We ran r2SCAN on cubic CoCu in Pm-3m, #221 (remark: doubtful: it includes the strain energy of another functional's geometry) and found that its energy relative to the Amm2 structure is 197.5 meV/atom.
We ran HISS+SOC on C2Br3N in P21/c (at 1.5 GPa) and found that its mean electron effective mass is 2.03 m_e.
We ran rev-vdW-DF2 on PtSnSe3 in P1 (P1 order) and found that its volume is 25.4 Å³/atom.
We ran r2SCAN+D4 on hexagonal Cs2NaBi in P6_3/mmc, #194 and found that its volume is 47.7 Å³/atom.